Cu2La (space group P6/mmm) was studied in r2SCAN, where its lattice constant a equals 4.299 Å and its lattice constant c equals 3.869 Å. In the lab, Cu2La (P6/mmm) shows a = 4.346, c = 3.807 Å (AlB2 type, X-ray powder diffraction).
Ca/Ti co-doped rocksalt GaN with 4.17% Ca and 4.17% Ti on the cation sites (no applied stress, one SQS realization with cell contents Ga44Ca2Ti2N48) was studied in PBEsol (remark: not checked against measurements), where its lattice constant a equals 4.251 Å.